DFT results

Formula	Space group	System	Theory	Remark	Result
Lu3Si5	P-62m, #189	-	r²SCAN, for the best-conducting or the mean polarisation	-	lowest plasmon energy (best-conducting or mean polarization) 17.10 eV
Ta5AlC4	R-3m, #166	-	r²SCAN, for the best-conducting or the mean polarisation	-	lowest plasmon energy (best-conducting or mean polarization) 23.54 eV
Hg3PClF5	Cm, #8	-	r²SCAN+rVV10, for the best-conducting or the mean polarisation	-	lowest plasmon energy (best-conducting or mean polarization) 4.39 eV
SrPd2Al2	I4/mmm, #139	-	r²SCAN, for the best-conducting or the mean polarisation	-	lowest plasmon energy (best-conducting or mean polarization) 12.90 eV
Mg2RhPdSb2	P-4m2, #115	-	r²SCAN, for the best-conducting or the mean polarisation	-	lowest plasmon energy (best-conducting or mean polarization) 2.40 eV
Mg4Cd2In2Te	I4/mmm, #139	wavelength: 800, thickness: 10	PBE, for the best-conducting or the mean polarisation	-	lowest plasmon energy (best-conducting or mean polarization) 11.26 eV
Sc2NiPd	Fm-3m, #225	-	r²SCAN, for the best-conducting or the mean polarisation	-	lowest plasmon energy (best-conducting or mean polarization) 11.55 eV
BaNb3O6	P-62m, #189	-	r²SCAN+rVV10, for the best-conducting or the mean polarisation	-	lowest plasmon energy (best-conducting or mean polarization) 0.91 eV
CaTl3	Pm-3m, #221	-	r²SCAN, for the best-conducting or the mean polarisation	-	lowest plasmon energy (best-conducting or mean polarization) 10.43 eV
YAlC	Cmcm, #63	-	r²SCAN+rVV10, for the best-conducting or the mean polarisation	-	lowest plasmon energy (best-conducting or mean polarization) 15.64 eV
Ba3Nb10O20	P2/m	-	r²SCAN, for the best-conducting or the mean polarisation	above a zero of ε1 at 1.02 eV that is too damped to count	lowest plasmon energy (best-conducting or mean polarization) 13.18 eV
GeSb	Fm-3m	wavelength: 532, thickness: 10	PBEsol, for the best-conducting or the mean polarisation	-	lowest plasmon energy (best-conducting or mean polarization) 4.85 eV
Y3H4O2	I4/mmm	wavelength: 633, thickness: 10	PBE, for the best-conducting or the mean polarisation	-	lowest plasmon energy (best-conducting or mean polarization) 1.75 eV; photon energy at which the interband ε2 reaches 1 for the best-conducting or the mean polarization 0.38 eV
Rb4HgC16	P-3m1, #164	-	r²SCAN, for the best-conducting or the mean polarisation	-	lowest plasmon energy (best-conducting or mean polarization) 2.11 eV
BaCuZnP2	I-4m2, #119	wavelength: 633, thickness: 10	PBEsol, for the best-conducting or the mean polarisation	-	lowest plasmon energy (best-conducting or mean polarization) 12.40 eV
Li13Sn5	P-3m1, #164	-	r²SCAN, for the best-conducting or the mean polarisation	above a zero of ε1 at 1.66 eV that is too damped to count	lowest plasmon energy (best-conducting or mean polarization) 12.31 eV
Li2Hg3PbBi4	P4/mmm, #123	wavelength: 633, thickness: 10	PBEsol, for the best-conducting or the mean polarisation	-	lowest plasmon energy (best-conducting or mean polarization) 4.97 eV
ReO2F	Imma, #74	wavelength: 633, thickness: 10	r²SCAN, for the best-conducting or the mean polarisation	-	lowest plasmon energy (best-conducting or mean polarization) 3.21 eV
KTa2S4	P2/m	-	r²SCAN+rVV10, for the best-conducting or the mean polarisation	-	lowest plasmon energy (best-conducting or mean polarization) 2.52 eV
CaZnI	P-3m1, #164	-	r²SCAN+rVV10, for the best-conducting or the mean polarisation	-	lowest plasmon energy (best-conducting or mean polarization) 2.70 eV
BaMgIn3	I-4m2, #119	-	r²SCAN, for the best-conducting or the mean polarisation	above a zero of ε1 at 1.02 eV that is too damped to count	lowest plasmon energy (best-conducting or mean polarization) 10.59 eV
Mg3In5Al4C4	P-3m1, #164	wavelength: 633, thickness: 10	r²SCAN+rVV10, for the best-conducting or the mean polarisation	-	lowest plasmon energy (best-conducting or mean polarization) 15.26 eV
BaPdGe3	I4mm	-	r²SCAN, for the best-conducting or the mean polarisation	-	lowest plasmon energy (best-conducting or mean polarization) 12.72 eV
Sc4NiPt3	Im-3m, #229	-	r²SCAN, for the best-conducting or the mean polarisation	-	lowest plasmon energy (best-conducting or mean polarization) 12.60 eV